Calculated properties

1. ZrSi2O6 (space group C222), -3% biaxial strain in the (100) plane: DFT-PBEsol mean electron effective mass 0.60 m_e
2. ScCu3In2O6 (space group C2/m), -1.5% uniaxial strain along [100]: DFT-PBE mean electron effective mass 0.54 m_e
3. InN3Sc2 (space group P-3m1), +2% uniaxial strain along [0001], other dimensions held: DFT-PBEsol mean electron effective mass 0.48 m_e
4. KLiNbO6Ta (space group R3): PW91 mean electron effective mass 0.94 m_e
5. ordered In0.5Al0.5P (space group R3m), +2.4% uniaxial strain along [11-20]: DFT (LDA) mean electron effective mass 0.38 m_e
6. ScAl3N4 (space group P3m1): DFT (r2SCAN) mean electron effective mass 0.93 m_e
7. caustic soda (space group R3m): mBJ mean electron effective mass 0.60 m_e
8. NaLiSe2 (space group P63/mmc): PBE+D4 mean electron effective mass 0.29 m_e
9. O6Pb2SnZr (space group P4/mmm): DFT-PBE mean electron effective mass 0.29 m_e
10. ordered Sn0.25Si0.75S2 (space group C2), +3.6% shear strain between [010] and [001]: PW91 mean electron effective mass 0.62 m_e
11. 2H-carborundum, +0.75% shear strain between [1-100] and [0001]: GFN1-xTB (tight binding) mean electron effective mass 0.55 m_e; vs experiment: unstrained SiC (phase not stated): electron mass = 0.6 m_e (mean value)
12. magnesium aluminium hydride, two-dimensional crystal: DFT (r2SCAN) mean electron effective mass 0.40 m_e
13. BiNO4 (space group I4_1/amd): DFT-PBE mean electron effective mass 0.79 m_e
14. C3Si2Ti (space group I-4m2): DFT-PBE (remark: doubtful) mean electron effective mass 0.31 m_e
15. ordered CdS0.125Se0.875 (space group Pm), +6.75% shear strain between [100] and [001]: DFT-PBE mean electron effective mass 0.08 m_e
16. InO4ScZn (space group R3m): mBJ mean electron effective mass 0.40 m_e
17. Rb5PCl2 (space group P4/mmm): PBE+D3 mean electron effective mass 0.24 m_e
18. BBr4Na (space group Cmcm): AM05 mean electron effective mass 0.41 m_e
19. Be3HgS4 (space group Cm): DFT-PBE mean electron effective mass 0.27 m_e
20. Al2As3Ga (space group P3m1): WC mean electron effective mass 0.06 m_e
21. ordered Al0.875Ga0.125As (space group Pm): DFT (LDA) (remark: doubtful) mean electron effective mass 0.33 m_e
22. anatase-type ZrO2 (space group I41/amd): optB88-vdW mean electron effective mass 0.63 m_e
23. titanium(IV) oxide (space group Fm-3m), on the lattice of ZrO2: LAK mean electron effective mass 1.20 m_e; vs experiment: unstrained TiO2 (anatase, I41/amd): electron mass = 1 m_e (smallest effective mass, slightly oxygen-deficient)
24. LaLuRb2S4 (space group C2/m): DFT-PBE (remark: doubtful) mean electron effective mass 0.63 m_e
25. hafnium(IV) silicate (space group P2), -2.25% uniaxial strain along [010]: DFT-PBEsol mean electron effective mass 0.61 m_e
26. AlB3N4 (space group Pmm2): PBE+D3(BJ) mean electron effective mass 0.85 m_e
27. Al3GaIn2P6 (space group Cm): DFT (LDA) (remark: doubtful) mean electron effective mass 0.20 m_e
28. Sr2SnS4 (space group Ama2), +1% uniaxial strain along [100]: DFT-PBEsol mean electron effective mass 0.40 m_e
29. Ga4In4N12ScY3 (space group P3m1): DFT-PBEsol mean electron effective mass 0.17 m_e
30. BaCd2P2 (space group P-3m1), -0.8% biaxial strain in the (0001) plane: GLLB-SC mean electron effective mass 0.16 m_e
31. C2N2Se2Sr (space group C2/c), -2.4% uniaxial strain along [001]: PBE+D3(BJ) (remark: doubtful) mean electron effective mass 1.65 m_e
32. MgO2Sn (space group Imma): LAK mean electron effective mass 0.81 m_e